| Formula | Symmetry | Case | Method | Remark | Result |
|---|---|---|---|---|---|
| CuBe | Pm-3m | (111) top surface, current along [10-1], single crystal with fully diffuse surfaces | r2SCAN + a Boltzmann size-effect model | not checked against measurements; its bulk resistivity comes from a calculation that missed its lab check | ρ(295 K) of a square wire, w = h = 5 nm 17.8 μΩ·cm; ρ(295 K) of a square wire, w = h = 10 nm 10.7 μΩ·cm; ρ(295 K) of a square wire, w = h = 20 nm 7.12 μΩ·cm |
| bare (110) face of tungsten | - | reaction MoCp2H2 → MoH(C5H5)2* + H* (MoCp2H2 = bis(cyclopentadienyl)dihydridomolybdenum) at a full inhibitor layer of acetylacetone (enol) (bound by Hacac → C5H7O2* + ½ H2; 2.7 per nm²), 1.48 nm² cell | optB88-vdW//r2SCAN+rVV10 | not checked against measurements; other bonds change too; the inhibitors move aside, over an unknown barrier | ΔE$_{rxn}$ (separated reactants → adsorbed products) 2.18 eV |
| gas-phase reaction CoCp(CO) + Si(NH2)4 → CoH(NHSi(NH2)3)Cp(CO) | - | second reactant: a molecular model of an amino group; surface modeled: silicon nitride | PBE0-D3(BJ)//ωB97X-D3(BJ) | not checked against measurements | Δ$_r$H(298 K) 66.8 kJ/mol |
| single ruthenium adatom on a suspended hexagonal SiO$_2$ bilayer without defects | - | where it lands, in a periodic sheet of 84 atoms | HSE06+rVV10 on r2SCAN+rVV10 geometries | - | highest occupied level relative to vacuum on the atom side -5.46 eV; E$_{LUMO}$ vs. vacuum level on the side with the atom -2.78 eV |